First-principles data

(010) orthorhombic TiNbO4 surface (Cmmm), 13.6 Å thick layer | SevenNet-0 (machine-learned potential) | surface energy 0.53 J m-2